[vdW-DF-cx] C₄H₁₂AgN₂O₆ [C2/c, #15]: electronic density of states near the Fermi level (within about 0.4 eV) = 0.109 states/eV per atom
[DFT-HSE06] URuB₄ [Cmmm, #65]: electronic density of states near the Fermi level (within about 0.4 eV) = 0.352 states/eV per atom
[DFT-PBEsol] MnNiZn6 [I4/mmm], at 12 GPa: electronic density of states near the Fermi level (within about 0.4 eV) = 0.374 states/eV per atom, maximum local spin moment = 2.161 μ_B
[DFT-r2SCAN] ZrMoSi [Pnma], -2% biaxial strain in the (100) plane: electronic density of states near the Fermi level (within about 0.4 eV) = 0.423 states/eV per atom, elastic strain energy = 14.59 meV/atom, direction-averaged in-plane stress σip (positive for tension) = -7.025 GPa
[DFT-HSE06] Ba2Nb5O9 [P4/mmm]: electronic density of states near the Fermi level (within about 0.4 eV) = 0.113 states/eV per atom
[r2SCAN+D3(BJ)] ordered Sn₀.₅Ge₀.₄₃₇₅Si₀.₀₆₂₅ [P3m1, #156]: electronic density of states near the Fermi level (within about 0.4 eV) = 0.117 states/eV per atom
[MGGAC] WTi₂IrO₈ [Cmm2, #35], +1.5% uniaxial strain along [001]: electronic density of states near the Fermi level (within about 0.4 eV) = 0.253 states/eV per atom
[HSE06+D3(BJ)] NbW₃S₄Se₄ [Imm2, #44], +2% uniaxial strain along [001]: electronic density of states near the Fermi level (within about 0.4 eV) = 0.228 states/eV per atom